Calculated properties

HSE06 on r2SCAN geometries run on amorphous In-Ga-Zn oxide (In:Ga:Zn = 3:2:1), O atom (bonded to 1 In and 2 Ga; 3.02 Å from the defect) at interstitial H (charge -1; as H on metal; nearest metals Ga at 1.5 Å, In at 2.3 Å, Ga at 3.4 Å, Ga at 3.7 Å and Zn at 3.8 Å) (remark: such values missed their lab check; a learned potential made the glass; usually not the lowest form at this charge; includes a lasting rearrangement of the glass) finished: C_Q (e²qQ/h) of ¹⁷O = 3.98 MHz
LAK on r2SCAN geometries run on non-crystalline In–Ga–Zn oxide with [In]:[Ga]:[Zn] = 2:1:3, O atom (bonded to 1 In, 1 Ga and 2 Zn; 3.22 Å from the defect) at an O vacancy holding one H (charge -1; as H on metal; the missing O was bonded to 2 In, 1 Ga and 1 Zn; nearest metals In at 2.0 Å, In at 2.2 Å, Zn at 2.5 Å, Ga at 3.0 Å and Zn at 3.1 Å) (remark: such values missed their lab check; a learned potential made the glass; metals trap two of the electrons, and in HSE06 such forms are almost never as stable as charge +1) finished: C_Q (e²qQ/h) of ¹⁷O = -3.15 MHz
r²SCAN run on non-crystalline In–Ga–Zn oxide with [In]:[Ga]:[Zn] = 1:3:2, O atom (bonded to 2 Ga and 1 Zn; 2.94 Å from the defect) at an O vacancy (charge +2; the missing O was bonded to 1 In and 2 Ga; nearest metals Ga at 2.4 Å, In at 2.5 Å, Ga at 2.5 Å, Zn at 2.9 Å and Zn at 3.3 Å) (remark: such values missed their lab check; a learned potential made the glass) finished: C_Q (e²qQ/h) of ¹⁷O = 6.54 MHz, quadrupole asymmetry parameter η = 0.60
r²SCAN run on amorphous In-Ga mixed oxide with a molar In-to-Ga ratio of 1:1, O atom (bonded to 3 Ga at 1.82 to 2.10 Å), defect-free, quenched sample 6 (remark: such values missed their lab check; a learned potential made the glass) finished: C_Q (e²qQ/h) of ¹⁷O = 5.17 MHz, quadrupole asymmetry parameter η = 0.55
r²SCAN run on amorphous Ga₂O₃, O atom (bonded to 3 Ga; 3.87 Å from the defect) at interstitial H (charge -1; as H on metal; nearest metals Ga at 1.6 Å, Ga at 2.0 Å, Ga at 2.7 Å, Ga at 2.9 Å and Ga at 2.9 Å) (remark: such values missed their lab check; a learned potential made the glass; usually not the lowest form at this charge) finished: C_Q (e²qQ/h) of ¹⁷O = 4.21 MHz, quadrupole asymmetry parameter η = 0.82
HSE06 on r2SCAN geometries run on amorphous Ga-Zn mixed oxide with a molar Ga-to-Zn ratio of 5:1, O atom (bonded to 2 Ga and 1 Zn; 3.10 Å from the defect) at an O vacancy with one H 3.9 Å away (charge -1; as H on metal; the missing O was bonded to 2 Ga and 2 Zn; the metals nearest to the vacant site are Ga at 1.4 Å, Ga at 1.7 Å, Ga at 2.1 Å, Ga at 3.0 Å and Ga at 3.6 Å) (remark: such values missed their lab check; a learned potential made the glass; metals trap two of the electrons) finished: C_Q (e²qQ/h) of ¹⁷O = 6.04 MHz
HSE06 on r2SCAN geometries run on non-crystalline In–Ga–Zn oxide with [In]:[Ga]:[Zn] = 1:1:2, O atom (bonded to 1 In, 1 Ga and 1 Zn; 3.72 Å from the defect) at interstitial H (charge +1; as a hydroxyl; nearest metals Zn at 2.4 Å, Zn at 2.4 Å, Zn at 2.5 Å, In at 2.7 Å and Zn at 2.8 Å) (remark: such values missed their lab check; a learned potential made the glass; includes a lasting rearrangement of the glass) finished: C_Q (e²qQ/h) of ¹⁷O = 5.14 MHz
r²SCAN run on amorphous Ga-Zn mixed oxide with a molar Ga-to-Zn ratio of 1:2, O atom (bonded to 4 Zn; 2.96 Å from the defect) at an O vacancy holding one H (charge -1; as H on metal; the missing O was bonded to 1 Ga and 3 Zn; nearest metals Ga at 1.7 Å, Zn at 1.9 Å, Zn at 2.1 Å, Zn at 2.3 Å and Ga at 3.5 Å) (remark: such values missed their lab check; a learned potential made the glass; metals trap two of the electrons, and in HSE06 such forms are almost never as stable as charge +1) finished: C_Q (e²qQ/h) of ¹⁷O = -1.04 MHz, quadrupole asymmetry parameter η = 0.39
r²SCAN run on amorphous In-Ga mixed oxide with a molar In-to-Ga ratio of 3:1, O atom (bonded to 2 In and 1 Ga; 2.90 Å from the defect) at interstitial H (charge +1; as a hydroxyl; nearest metals Ga at 2.4 Å, In at 2.6 Å, In at 2.7 Å, In at 2.9 Å and In at 3.1 Å) (remark: such values missed their lab check; a learned potential made the glass) finished: C_Q (e²qQ/h) of ¹⁷O = 4.79 MHz, quadrupole asymmetry parameter η = 0.36
r²SCAN run on amorphous In-Ga-Zn oxide (In:Ga:Zn = 1:3:6), O atom (bonded to 3 Ga at 1.89 to 1.90 Å), defect-free, quenched sample 7 (remark: such values missed their lab check; a learned potential made the glass) finished: C_Q (e²qQ/h) of ¹⁷O = 6.11 MHz, quadrupole asymmetry parameter η = 0.20
HSE06 on r2SCAN geometries run on amorphous In-Ga oxide (In:Ga = 1:2), O atom (bonded to 1 In and 2 Ga; 2.90 Å from the defect) at interstitial H (charge +1; as a hydroxyl; nearest metals Ga at 2.3 Å, Ga at 2.4 Å, In at 2.5 Å, Ga at 3.0 Å and In at 3.0 Å) (remark: such values missed their lab check; a learned potential made the glass; the sign means little, as η is near 1) finished: C_Q (e²qQ/h) of ¹⁷O = 2.39 MHz
HSE06 on r2SCAN geometries run on amorphous In-Ga-Zn oxide (In:Ga:Zn = 1:1:4), O atom (bonded to 3 Zn at 1.94 to 1.95 Å), defect-free, quenched sample 6 (remark: such values missed their lab check; a learned potential made the glass; the sign means little, as η is near 1) finished: C_Q (e²qQ/h) of ¹⁷O = 2.17 MHz
HSE06 on r2SCAN geometries run on non-crystalline In–Ga–Zn oxide with [In]:[Ga]:[Zn] = 2:3:1, O atom (bonded to 2 Ga and 2 Zn; to 2 Ga and 1 Zn without the defect; 2.37 Å from the defect) at interstitial H (charge -1; as a hydroxyl; nearest metals In at 2.3 Å, Ga at 2.5 Å, Ga at 2.6 Å, Ga at 2.7 Å and Zn at 3.0 Å) (remark: such values missed their lab check; a learned potential made the glass; metals trap two of the electrons, and in HSE06 such forms are almost never as stable as charge +1; includes a lasting rearrangement of the glass; the sign means little, as η is near 1) finished: C_Q (e²qQ/h) of ¹⁷O = 3.46 MHz
HSE06 on r2SCAN geometries run on amorphous In-Ga mixed oxide with a molar In-to-Ga ratio of 2:1, O atom (bonded to 2 In and 1 Ga at 1.86 to 2.14 Å), defect-free, quenched sample 8 (remark: such values missed their lab check; a learned potential made the glass) finished: C_Q (e²qQ/h) of ¹⁷O = 5.59 MHz
r²SCAN run on non-crystalline In–Ga–Zn oxide with [In]:[Ga]:[Zn] = 1:4:1, O atom (bonded to 1 In and 2 Ga; 2.70 Å from the defect) at an O vacancy holding two H (charge +2; as one H on metal and a hydroxyl; the missing O was bonded to 3 Ga and 1 Zn; nearest metals Ga at 1.8 Å, Ga at 2.0 Å, Ga at 2.4 Å, Zn at 2.7 Å and Ga at 3.5 Å) (remark: such values missed their lab check; a learned potential made the glass) finished: C_Q (e²qQ/h) of ¹⁷O = 5.31 MHz, quadrupole asymmetry parameter η = 0.25
LAK on r2SCAN geometries run on non-crystalline In–Ga–Zn oxide with [In]:[Ga]:[Zn] = 1:2:1, O atom (neighbours Ga at 1.85 Å (which has 4 O), Zn at 1.92 Å (4 O), In at 2.06 Å (4 O); 3.04 Å from the defect) at an O vacancy holding one H (charge +1; as H on metal; the missing O was bonded to 1 In, 1 Ga and 1 Zn; nearest metals Zn at 2.0 Å, Ga at 2.0 Å, In at 2.9 Å, Ga at 3.1 Å and Ga at 3.2 Å) (remark: such values missed their lab check; a learned potential made the glass) finished: C_Q (e²qQ/h) of ¹⁷O = 5.47 MHz, quadrupole asymmetry parameter η = 0.62
LAK on r2SCAN geometries run on amorphous InGaZnO₄, O atom (bonded to 1 In and 2 Ga; 3.08 Å from the defect) at an O vacancy with one H 2.4 Å away (charge -1; as H on metal; the missing O was bonded to 3 In and 1 Ga; the metals nearest to the vacant site are Ga at 1.4 Å, In at 1.9 Å, In at 2.1 Å, In at 2.5 Å and Ga at 3.4 Å) (remark: such values missed their lab check; a learned potential made the glass; it may ionize in a larger cell; metals trap two of the electrons, and in HSE06 such forms are almost never as stable as charge +1) finished: C_Q (e²qQ/h) of ¹⁷O = 3.38 MHz
r²SCAN run on amorphous Ga-Zn oxide (Ga:Zn = 1:1), O atom (bonded to 2 Ga and 1 Zn; 3.28 Å from the defect) at an O vacancy holding one H (charge +1; as H on metal; the missing O was bonded to 1 Ga and 3 Zn; nearest metals Zn at 1.7 Å, Zn at 2.0 Å, Ga at 2.1 Å, Zn at 2.9 Å and Ga at 3.4 Å) (remark: such values missed their lab check; a learned potential made the glass; the sign means little, as η is near 1) finished: C_Q (e²qQ/h) of ¹⁷O = 4.51 MHz, quadrupole asymmetry parameter η = 0.96
HSE06 on r2SCAN geometries run on non-crystalline In–Ga–Zn oxide with [In]:[Ga]:[Zn] = 4:1:1, O atom (bonded to 4 In at 2.08 to 2.47 Å), defect-free, quenched sample 7 (remark: such values missed their lab check; a learned potential made the glass) finished: C_Q (e²qQ/h) of ¹⁷O = -2.64 MHz
HSE06 on r2SCAN geometries run on amorphous In-Ga-Zn oxide (In:Ga:Zn = 3:1:1), O atom (bonded to 4 In at 2.10 to 2.40 Å), defect-free, quenched sample 6 (remark: such values missed their lab check; a learned potential made the glass) finished: C_Q (e²qQ/h) of ¹⁷O = 2.09 MHz
r²SCAN run on non-crystalline In–Ga–Zn oxide with [In]:[Ga]:[Zn] = 2:1:2, O atom (bonded to 2 In and 2 Zn; 2.81 Å from the defect) at interstitial H (charge +1; as a hydroxyl; nearest metals Zn at 2.4 Å, Zn at 2.5 Å, Zn at 2.5 Å, In at 2.6 Å and In at 3.0 Å) (remark: such values missed their lab check; a learned potential made the glass; includes a lasting rearrangement of the glass) finished: C_Q (e²qQ/h) of ¹⁷O = 2.86 MHz, quadrupole asymmetry parameter η = 0.69
HSE06 on r2SCAN geometries run on amorphous In-Ga oxide (In:Ga = 1:5), O atom (bonded to 3 Ga; 1.82 Å from the defect) at an O vacancy holding one H (charge +1; as H on metal; the missing O was bonded to 3 Ga; nearest metals Ga at 1.8 Å, Ga at 2.0 Å, Ga at 2.1 Å, Ga at 3.1 Å and Ga at 3.6 Å) (remark: such values missed their lab check; a learned potential made the glass) finished: C_Q (e²qQ/h) of ¹⁷O = 5.92 MHz
LAK on r2SCAN geometries run on amorphous In-Zn mixed oxide with a molar In-to-Zn ratio of 5:1, O atom (bonded to 4 In; 3.06 Å from the defect) at an O vacancy holding two H (charge 0; as two H on metals; the missing O was bonded to 3 In; nearest metals In at 1.8 Å, In at 2.2 Å, In at 2.3 Å, In at 3.1 Å and In at 3.3 Å) (remark: such values missed their lab check; a learned potential made the glass; includes a lasting rearrangement of the glass) finished: C_Q (e²qQ/h) of ¹⁷O = -2.53 MHz
LAK on r2SCAN geometries run on amorphous Ga-Zn mixed oxide with a molar Ga-to-Zn ratio of 1:5, O atom (bonded to 4 Zn; 3.74 Å from the defect) at interstitial H (charge -1; as a hydroxyl; nearest metals Zn at 2.5 Å, Zn at 2.5 Å, Zn at 2.6 Å, Zn at 2.6 Å and Zn at 2.9 Å) (remark: such values missed their lab check; a learned potential made the glass; it may ionize in a larger cell; metals trap two of the electrons, and in HSE06 such forms are almost never as stable as charge +1; includes a lasting rearrangement of the glass) finished: C_Q (e²qQ/h) of ¹⁷O = -1.97 MHz
HSE06 on r2SCAN geometries run on amorphous Ga-Zn mixed oxide with a molar Ga-to-Zn ratio of 2:1, O atom (bonded to 3 Ga; 3.07 Å from the defect) at interstitial H (charge -1; as a hydroxyl; nearest metals Ga at 2.4 Å, Zn at 2.7 Å, Ga at 2.7 Å, Ga at 3.0 Å and Zn at 3.1 Å) (remark: such values missed their lab check; a learned potential made the glass; metals trap two of the electrons) finished: C_Q (e²qQ/h) of ¹⁷O = 4.34 MHz
HSE06 on r2SCAN geometries run on non-crystalline In–Ga–Zn oxide with [In]:[Ga]:[Zn] = 5:1:3, O atom (bonded to 1 In, 1 Ga and 1 Zn at 1.85 to 2.07 Å), defect-free, quenched sample 6 (remark: such values missed their lab check; a learned potential made the glass) finished: C_Q (e²qQ/h) of ¹⁷O = 4.30 MHz
LAK on r2SCAN geometries run on non-crystalline In–Ga–Zn oxide with [In]:[Ga]:[Zn] = 10:1:1, O atom (bonded to 4 In; 3.20 Å from the defect) at an O vacancy holding two H (charge 0; as two H on metals; the missing O was bonded to 2 In and 1 Ga; nearest metals In at 1.8 Å, In at 2.1 Å, Ga at 2.9 Å, In at 3.2 Å and In at 3.5 Å) (remark: such values missed their lab check; a learned potential made the glass) finished: C_Q (e²qQ/h) of ¹⁷O = -0.88 MHz
HSE06 on r2SCAN geometries run on amorphous In2O3, O atom (neighbours In at 2.06 Å (which has 5 O), In at 2.17 Å (6 O), In at 2.20 Å (4 O); 2.69 Å from the defect) at an O vacancy with one H 2.8 Å away (charge -1; as H on metal; the missing O was bonded to 4 In; the metals nearest to the vacant site are In at 1.8 Å, In at 2.1 Å, In at 2.1 Å, In at 2.6 Å and In at 3.7 Å) (remark: such values missed their lab check; a learned potential made the glass; it may ionize in a larger cell; metals trap two of the electrons, and in HSE06 such forms are almost never as stable as charge +1) finished: C_Q (e²qQ/h) of ¹⁷O = 3.85 MHz, quadrupole asymmetry parameter η = 0.04
LAK on r2SCAN geometries run on amorphous In-Zn oxide (In:Zn = 1:5), O atom (bonded to 4 Zn; 2.72 Å from the defect) at interstitial H (charge -1; as a hydroxyl; nearest metals Zn at 2.4 Å, Zn at 2.4 Å, Zn at 2.4 Å, Zn at 2.6 Å and Zn at 2.7 Å) (remark: such values missed their lab check; a learned potential made the glass; metals trap two of the electrons, and in HSE06 such forms are almost never as stable as charge +1; includes a lasting rearrangement of the glass) finished: C_Q (e²qQ/h) of ¹⁷O = -2.06 MHz
r²SCAN run on amorphous In-Zn mixed oxide with a molar In-to-Zn ratio of 1:3, O atom (bonded to 4 Zn; 3.19 Å from the defect) at an O vacancy (charge +2; the missing O was bonded to 1 In and 3 Zn; nearest metals Zn at 2.2 Å, Zn at 2.4 Å, Zn at 2.4 Å, In at 2.6 Å and Zn at 3.1 Å) (remark: such values missed their lab check; a learned potential made the glass) finished: C_Q (e²qQ/h) of ¹⁷O = 3.02 MHz, quadrupole asymmetry parameter η = 0.88